Computed values

According to r2SCAN-D4//ωB97X-D3(BJ), the gas-phase dissociative electron attachment e⁻ + SiCl3(hfac) → SiCl3 + hfac⁻ (hfac: hexafluoroacetylacetonato) (remark: not checked against measurements) has a thermochemical onset at 0 K of -0.10 eV. At the hybrid DFT (HSE06) level, a Zr_Hf-Y_Hf pair in m-hafnium oxide (charge +1, spin 1, about C1 symmetry, nucleus: O with 3 Hf at 2.06 to 2.16 Å, 2.6 Å from the atom with the most spin) shows a PAW-sphere p spin population of the atom of 0.081 electrons. At the DFT (LDA) level, polar orthorhombic (Pca21) HfO2 with Lu on 6.25% of the cation sites and compensating vacancies on 1.56% of the O sites (clamped to the polar phase's (111) plane at +2% biaxial strain, in its own lowest orientation, one quasi-random Hf30Lu2O63 cell) (remark: not checked against measurements) shows a relative energy with respect to the ferroelectric Pca2_1 film of 0.0 meV per formula unit. At the DD-PBE0 on HSE06 geometries level, a V_Si-N_C pair in 3C-silicon carbide [No. 216] (3C polytype, charge -1, spin 1, about C3v symmetry, nucleus: C with 4 Si at 1.87 to 1.91 Å, 2.97 Å from the atom with the most spin, mean of 3 alike) shows a ¹³C Fermi contact term a of 5.44 MHz, a dipolar ¹³C hyperfine coupling constant T (A∥ = a_iso + 2T) of 1.42 MHz and a net spin within the atom's Voronoi cell of 0.025 electrons. According to RPBE//rev-vdW-DF2, the loss of one O atom from adsorbed N2O to the Ru(0001) surface, leaving N2* and O*, at an oxygen precoverage of 9.8 atoms per nm² (in-plane cell area 1.02 nm²) (remark: not checked against measurements) has an energy of reaction with all species adsorbed separately of -1.96 eV. At the RPBE on rescaled rev-vdW-DF2 geometries level, Zr in place of one Pt atom 1.0 Å below the Si-terminated PtSi(011) surface (axes b < a < c) (remark: the same calculation in rev-vdW-DF2 missed its lab check on pure metals) shows a ΔE_sub (Zr from Zr(s), Pt to Pt(s)) of 0.56 eV and an energy change on moving the impurity to this site from an equivalent site 4.0 Å below the surface of -0.08 eV. According to hybrid DFT (HSE06), a H_i-Se_As pair in gallium arsenide (GaAs) (charge +1, spin 1/2, about C3v symmetry, nucleus: Se with 1 H at 1.76 Å and 3 Ga at 2.52 to 2.53 Å, part of the defect and with the most spin) (remark: this charge is never the stable one; the isotropic part lacks core polarization; in a test radical the isotropic part was over 25% off the all-electron value) has an isotropic ⁷⁷Se hyperfine coupling constant of 320 MHz and an axial part b of the ⁷⁷Se hyperfine interaction (A∥ = a_iso + 2b) of 203 MHz. At the ωB97M-V/SMD//B3LYP-D4 level, the aqueous cleavage of the Si-F bond of Si(SiH3)3-F (a cluster model of silicon after a halogen's etch) by water (4 further explicit waters, in pure water, associative path) (remark: this method missed its lab check; no saddle was found, so a constrained structure stands in for it) shows an electronic energy of transition state 1 (silicon–oxygen bond formation) referenced to the infinitely separated reactants of -8.0 kJ mol⁻¹. At the rev-vdW-DF2 level, atomic Cl on CH3CH(CH2)CH3-precovered (3.2 nm⁻²) Al/Ni-terminated NiAl(110) (in-plane cell area 0.94 nm²) (remark: this method missed its lab check on clean surfaces) shows an adsorbate binding energy (negative = attractive) of -3.53 eV and a ΔE_ads relative to the clean surface (positive = weaker adsorption) of -0.21 eV. At the ωB97X-D3(BJ) level, the gas-phase oxidative addition Pt(CH3)2(cod) + HF → PtH(CH3)2(cod)F (cod: 1,5-cyclooctadiene) shows an entropy of activation at 298 K with respect to the free reactants (singlet channel, 1 bar standard state) of -123.2 J/(mol K) and a ZPE contribution to ΔH‡ relative to the separated reactants on the singlet surface of -1.5 kJ mol⁻¹. At the DFT (r2SCAN) level, an O atom (bonded to 1 In and 3 Zn; 2.95 Å from the defect) at an O vacancy (charge +2; the missing O was bonded to 4 Zn; nearest metals Zn at 2.1 Å, Zn at 2.6 Å, Zn at 2.8 Å, Zn at 2.9 Å and Ga at 3.5 Å) in amorphous In-Ga-Zn oxide (In:Ga:Zn = 1:3:6) (remark: not checked against measurements; a learned potential made the glass; without the cell's charged background, about 0.2 eV higher per unit of positive charge; with the core hole its sign may differ) shows an initial-state oxygen 1s core-electron binding energy minus its mean value in the film without defects of -0.21 eV and an initial-state chemical shift of the O 1s XPS binding energy from the same atom's defect-free value of 0.28 eV. According to DFT (LDA), Ge/Ce co-doped tetragonal ZrO2 (P42/nmc) with 3.12% Ge and 3.12% Ce on the cation sites (unstressed, disorder represented by a single Zr30GeCeO64 quasirandom cell) (remark: not checked against measurements) has a calculated E_g (counting any defect levels) of 2.5 eV.